First-principles data

Formula & System & Theory & Remark & Result \\
\hline
slab of Si(111) whose top-layer atoms are each capped with one Br & etch step (*Si)3SiBr + H2O(g) → (*Si)2SiBr(OH) + *SiH (H2O breaking the Si-Si back bond), cell area 1.15 nm² & HSE06-D3(BJ)//r2SCAN+rVV10 & not checked against measurements & adsorption energy before reaction (negative if bound) -0.07 eV; reaction energy (from the separated reactants to the product) 0.85 eV \\
amorphous SiO2 functionalized with Si-CH3 at 4.1 groups per nm² & etch step (*O)3Si(CH3) + HCl(g) → (*O)2SiCl(CH3) + *OH (HCl breaking the Si-O back bond), reacting Si initially has nearest neighbors O at 1.62, 1.64 and 1.67 Å and C at 1.85 Å and loses its bond to the one at 1.62 Å, 1.45 nm² cell & RPBE//r2SCAN+rVV10 & not checked against measurements; one patch of a glass that a learned potential made; one site of one small amorphous model & adsorption energy before reaction (negative if bound) -0.04 eV; reaction energy (from the separated reactants to the product, at the best site found) -1.43 eV \\